| Compound | Space group | Functional | Remark | Result |
|---|---|---|---|---|
| Co6GaGe | P4/mmm | r2SCAN | - | mean atomic volume 11.3 Å^3/atom |
| PbHfO3/BaSnO3 on Sr0.5Ca0.5ZrO3(001) | - | a dielectric-dependent hybrid with spin–orbit coupling | - | ΔEv (PbHfO3 relative to BaSnO3) 1.28 eV; calculated energy gap of PbHfO3 3.50 eV; calculated energy gap of BaSnO3 3.39 eV |
| cubic Cu3TaSe4(110)/rhombohedral KSmS2(10-14) heterojunction | - | r2SCAN+rVV10 with HSE06 band edges | 4f levels left out | ΔEv (Cu3TaSe4 relative to KSmS2) 0.524 eV; ΔEc (Cu3TaSe4 relative to KSmS2) -0.173 eV |
| monolayer HfNCl stacked on monolayer MoS2 | - | r2SCAN+rVV10 with HSE06 band edges | - | ΔEc (HfNCl relative to MoS2) 0.0745 eV |